## zinc-blende GaP (F-43m), fluorine interstitial
DD-RSH-CAM results
shortest F–P bond length, q = +1: 1.67 angstrom

## zinc-blende InP (F-43m), fluorine interstitial
DD-RSH-CAM results
shortest F–P bond length, q = +1: 1.67 angstrom
shortest F–In bond length, q = -1: 2.39 angstrom